DFT results

Task: estimate the r2SCAN on a learned potential's paths result for Ba vacancy diffusion in rhombohedral BaTiO3 (#160) (ion charge: 2, path: the easiest).
Answer: migration energy barrier 4.37 eV

Task: estimate the HSE06 result for O(i) diffusion in wurtzite AlN (q=-2) (remark: this method missed its lab check).
Answer: ΔE_m for migration in the (0 0 1) plane 1.18 eV

Q: What does r²SCAN give for He(i) diffusion in θ-Al2O3 (q=0) (remark: this method missed its lab check)?
A: The E_m along [0 1 0] is 0.86 eV.

Q: What does r²SCAN give for Ar(i) diffusion in zinc blende GaSb (q=0)?
A: The 3D migration barrier is 1.27 eV.

Task: estimate the HSE06 result for H migration by the interstitial mechanism in SiO2 (P3221) (α-quartz, charge +1).
Answer: E_m along [0 0 1] 0.31 eV

Q: What does r²SCAN give for O(i) diffusion in ordered zinc blende SiGe (q=0) (remark: The final single points moved r2SCAN's barrier by -0.16 eV, so it depends on the k-points, or on which electronic state a run finds)?
A: The 3D migration barrier is 2.07 eV.

Q: What does r²SCAN give for diffusion of the Zr(Hf)-v(Hf) complex in polar orthorhombic HfO2 (q=-4) (remark: The r2SCAN search in 96 sites also met a path whose top is at only about 2.3 eV)?
A: The ΔE_m for migration in the (0 1 0) plane is 2.77 eV, the max. E_TS over solute jumps is 2.73 eV and the E_m (3D, upper bound) is 4.10 eV.

Task: estimate the HSE06 result for Li migration by the interstitial mechanism in SiC (P63mc) (4H, charge +1).
Answer: ΔE_m for migration in the (0 0 1) plane 1.99 eV